Simulation summary

Calculations on UICl3 (space group C2/m) with r2SCAN+rVV10 yield a heat of formation of -1.92 eV/atom. Experimentally, UICl3 (phase not stated) has a formation enthalpy of -219.9 kcal/mol (298 K).
Calculations on spinel ZnFe2O4 with r2SCANh yield a heat of formation of -1.78 eV/atom. Experiment gives it a formation enthalpy of -1171.9 kJ/mol (franklinite, 298 K).
With HSEsol, we obtain for delafossite CuFeO2 (space group R-3m, No. 166) a heat of formation of -1.30 eV/atom. In the lab, it shows a formation enthalpy of -127.3 kcal/mol (single crystal, 298 K).
With DFT-r2SCAN, we obtain for La6IO12 (space group R-3) a heat of formation of -3.05 eV/atom.
With DFT-r2SCAN, we obtain for CrMnFeGe (space group I-4m2, No. 119) a heat of formation of -0.03 eV/atom.
Calculations on monoclinic BiMnO3 (space group C2/c, No. 15) with HSEsol yield a heat of formation of -1.57 eV/atom.
Calculations on Ba7TeSe5 (space group Cmcm, No. 63) with r2SCAN+rVV10 yield a heat of formation of -2.13 eV/atom.
With DFT-HSE06, we obtain for rhombohedral Bi2Se3 (space group R-3m) a heat of formation of -0.39 eV/atom. In experiments on Bi2Se3 (R-3m), the formation enthalpy is -140.2 kJ/mol.
With r2SCANh, we obtain for 312 MAX phase Ti3GeC2 a heat of formation of -0.97 eV/atom.
With DFT-r2SCAN, we obtain for Li2AgNpSe4 (space group P2/m, No. 10) a heat of formation of -1.15 eV/atom.
With revTPSS, we obtain for Cs3Sb2Br9 (space group P-3m1, No. 164) a heat of formation of -1.25 eV/atom.
Calculations on InSb2Se4Br (space group C2/m, No. 12) with revTPSS yield a heat of formation of -0.46 eV/atom.
With DFT-r2SCAN, we obtain for VFeSb (space group P-3m1, No. 164) a heat of formation of 0.05 eV/atom.
Calculations on CaAg6F12 (space group P-1) with DFT-r2SCAN yield a heat of formation of -1.72 eV/atom.